Compound  Symmetry  System  Theory  Remark  Result  experiment
CuAu-ordered GaAlAs2  P-4m2  interstitial Si, an ordered alloy  DD-RSH-CAM  a lower state may be missing; this method missed its lab check  (2+/0) CTL above the VBM 1.01 eV; (2+/0) CTL below the CBM 1.02 eV  -
m-hafnium dioxide  -  interstitial Ag (Ag_i), net spin moment: 1 μB for charge +2, 0 μB for charge +1  HISS  this method missed its lab check  (2+/+) CTL above the VBM 2.00 eV; (2+/+) CTL below the CBM 4.58 eV  -
substitutional defect Cl_Te in an unsupported 2H-WTe2 sheet one monolayer thick  -  -  r2SCAN+rVV10  depends on the cell's size; a carrier spreads over the cell; such values missed their lab check  (+/0) CTL above the VBM 0.82 eV; (+/0) CTL below the CBM 0.35 eV; defect level ε(+1/0) with respect to the vacuum level -4.05 eV; (0/−) CTL above the VBM 1.06 eV; (0/−) CTL below the CBM 0.12 eV; defect level ε(0/-1) with respect to the vacuum level -3.82 eV  -
C  Fd-3m  vanadium (V, which isn't a vacancy) on C's site  G₀W₀@r2SCAN + r2SCAN relaxation energies  less sure for a partly filled d or f shell; the host's gap may be too narrow; not converged with the cell's size; not checked against measurements  (+/0) CTL above the VBM 1.75 eV  -
3C-silicon carbide  F-43m, #216  substitutional Cl impurity at the C site (ClC), lowest-energy configuration for each charge state  DD-r2SCAN  not checked against measurements  (2+/+) CTL above the VBM 2.10 eV; dε(+2/+1)/dP, referenced to the VBM 2 meV/GPa; pressure coefficient of EC − ε(+2/+1) -4 meV/GPa  -
beta-silicon nitride  -  substitutional Cr impurity at the Si site (CrSi), net spin moment: 1 μB for charge +1, 2 μB for charge 0  HISS  this method missed its lab check  (+/0) CTL above the VBM 0.51 eV; (+/0) CTL below the CBM 6.12 eV  -
2H-WSe2  P63/mmc  interstitial Ta  DD-RSH-CAM  a lower state may be missing; spin-orbit coupling matters here, and is left out; a less sure level; may be too deep; less sure for a partly filled d or f shell; a charge may not be stable; this method missed its lab check  (2+/+) CTL above the VBM 1.13 eV; (2+/+) CTL below the CBM 0.38 eV; (+/0) CTL above the VBM 1.16 eV; (+/0) CTL below the CBM 0.35 eV  -
Si2ON2  Cmc21  interstitial Ni  HSE06  a lower state may be missing; less sure for a partly filled d or f shell; the host's gap may be too narrow; this method missed its lab check  (−/2−) CTL above the VBM 5.24 eV; (−/2−) CTL below the CBM 1.35 eV  -
ZnO (zinc(II) oxide)  -  interstitial O (O_i), lowest-energy configuration for each charge state  HSEsol  not checked against measurements  (+/0) CTL above the VBM 0.58 eV; dε(+1/0)/dP, referenced to the VBM -19 meV/GPa; pressure coefficient of EC − ε(+1/0) 34 meV/GPa  -
orthorhombic molybdic oxide  -  interstitial K (K_i)  HSE06  a lower state may be missing; the host's gap is unsure; this method missed its lab check  (+/0) CTL above the VBM 3.21 eV; (+/0) CTL below the CBM 0.25 eV  -
molybdenite (molybdenum(IV) sulfide)  P63/mmc, #194  interstitial Mn (Mn_i)  r2SCAN+rVV10 with HSE06 band edges  a lower state may be missing; less sure for a partly filled d or f shell; a charge may not be stable  (2+/+) CTL above the VBM 1.20 eV; (2+/+) CTL below the CBM 0.28 eV; (+/0) CTL above the VBM 1.32 eV; (+/0) CTL below the CBM 0.15 eV  -
wurtzite cadmium(II) sulfide  P63mc, #186  substitutional In impurity at the Cd site (InCd)  DD-RSH-CAM + a hydrogenic model with r2SCAN's band mass  this method missed its lab check  (+/0) CTL above the VBM 2.78 eV; (+/0) CTL below the CBM 0.03 eV  CdS (P63mc): defect level below the conduction band 33.8 meV (for In, donor)